Crystal & Symmetry & Case & Functional & Result \\
\hline
NaClF₄ & I4/mcm & - & r2SCAN meta-GGA & heat of formation -1.49 eV/atom \\
Sr₄Pd₃P & Pmm2 & - & r2SCAN meta-GGA & shear modulus G 22 GPa; tensile modulus 56 GPa \\
pyrite-type PdN2 & Pa-3 & - & r2SCAN meta-GGA & compression modulus 70 GPa \\
orthorhombic platinum monogermanide & - & - & r2SCAN meta-GGA & compression modulus 160 GPa \\
(112) HfZrSb surface & I4/mmm & - & r2SCAN meta-GGA & vacuum work function 3.88 eV \\
Bi₇Ta₃O₁₈ & P1 & - & r2SCAN meta-GGA & compression modulus 83 GPa \\
Heusler Fe₂MnSi & - & double counting: fixed, bands: pbesol, kelvin: 600 & PBEsol+DMFT at 600 K with a fixed double counting & proportion of states on the magnetic ions at the poorer edge of the DMFT band gap, defined as 0 if the gap is absent or set by a broad band 0.00 % \\
paramontroseite VO2 & Pnma & - & HSE06 hybrid DFT & highest magnetic moment on any atom 0.78 μ_B; magnetisation μ_0M 0.36 T; E(lowest non-FM order) − E(FM) 4 meV per magnetic atom \\
2H-cuprous aluminate & P6₃/mmc & - & r2SCAN+U+rVV10 & shear modulus G 84 GPa; tensile modulus 219 GPa \\
(201) Ti₂Si surface & I4/mcm & - & r2SCAN meta-GGA & vacuum work function 3.66 eV \\
Ni3CdGe2 & P6/mmm & - & r2SCAN meta-GGA & mass density 8.20 g/cc; E_compound − E_competing phases 11 meV atom⁻¹; energy of cohesion 4.01 eV/atom; density of states at the Fermi level 0.59 per eV per atom \\
Ba₂PtH₆ & Cmce & - & HSE06 hybrid DFT & calculated minimum direct energy gap 2.72 eV \\
CrCoIr₂ & Pmmn & - & r2SCAN meta-GGA & net magnetic moment μ 0.17 μB/atom \\
(111) Heusler Rh₂MnSn surface & Fm3̄m & - & r2SCAN meta-GGA & surface formation energy 1.80 J/m2 \\
NiTeO4 & P21/c & (10-1) surface & r2SCAN+U & surface formation energy 1.14 J/m2 \\
FeSbO₃ & Pnma & - & r2SCAN+U & heat of formation -1.42 eV/atom \\